Calculated properties

r2SCAN run on Hf2 Nb1 Te2 (I4/mmm) finished: ħω_p,a = 4.2 eV, plasma energy along the c axis = 1.5 eV
r2SCAN run on Au2 Ho1 (I4/mmm) finished: unscreened plasma energy ħω_pl = 5.1 eV, ⟨v_F²⟩^(1/2) = 0.79 ×10⁶ m/s, Allen–Dynes logarithmically averaged phonon energy = 9.0 meV, ħω̄_2 = 11 meV, product λ⟨ω²⟩ of electron-phonon coupling strength and mean-square phonon energy = 25 meV², phonon energy at 50% of the integrated e-ph coupling strength λ = 8.7 meV
r2SCAN run on cubic PdSe2 finished: unscreened plasma energy ħω_pl = 3.5 eV, ⟨v_F²⟩^(1/2) = 0.39 ×10⁶ m/s, Allen–Dynes logarithmically averaged phonon energy = 12 meV, ħω̄_2 = 15 meV, product λ⟨ω²⟩ of electron-phonon coupling strength and mean-square phonon energy = 190 meV², phonon energy at 50% of the integrated e-ph coupling strength λ = 12 meV
PBEsol with spin–orbit coupling run on Ba1 Ge2 Ir1 Ru1 (I-4m2) finished: unscreened plasma energy ħω_pl = 3.5 eV, ⟨v_F²⟩^(1/2) = 0.50 ×10⁶ m/s, Allen–Dynes logarithmically averaged phonon energy = 13 meV, ħω̄_2 = 18 meV, product λ⟨ω²⟩ of electron-phonon coupling strength and mean-square phonon energy = 76 meV², phonon energy at 50% of the integrated e-ph coupling strength λ = 12 meV
PBEsol with spin–orbit coupling run on CsCl-type LaTl (Pm-3m) finished: unscreened plasma energy ħω_pl = 3.3 eV, ⟨v_F²⟩^(1/2) = 0.37 ×10⁶ m/s, DOS at EF summed over both spin channels = 0.93 per eV per atom, λe-ph = 0.47, λtr = 0.68, phonon energy at which the cumulative transport electron-phonon coupling reaches half its total = 4.3 meV
r2SCAN run on C49-TiSi2 finished: unscreened plasma energy ħω_pl = 3.3 eV, ⟨v_F²⟩^(1/2) = 0.49 ×10⁶ m/s, Allen–Dynes logarithmically averaged phonon energy = 32 meV, ħω̄_2 = 36 meV, product λ⟨ω²⟩ of electron-phonon coupling strength and mean-square phonon energy = 270 meV², phonon energy at 50% of the integrated e-ph coupling strength λ = 36 meV [experiment: TiSi2 (Fddd): plasma energy = 4.2 eV (optical)]
r2SCAN run on La1 Pt1 Si2 (Cmcm) finished: unscreened plasma energy ħω_pl = 4.6 eV, ⟨v_F²⟩^(1/2) = 0.71 ×10⁶ m/s, DOS at EF summed over both spin channels = 0.31 per eV per atom, λe-ph = 0.36, λtr = 0.36, phonon energy at which the cumulative transport electron-phonon coupling reaches half its total = 21 meV
PBEsol run on As3 Ti5 (Pnma) finished: unscreened plasma energy ħω_pl = 1.6 eV, ⟨v_F²⟩^(1/2) = 0.15 ×10⁶ m/s, Allen–Dynes logarithmically averaged phonon energy = 18 meV, ħω̄_2 = 21 meV, product λ⟨ω²⟩ of electron-phonon coupling strength and mean-square phonon energy = 280 meV², phonon energy at 50% of the integrated e-ph coupling strength λ = 18 meV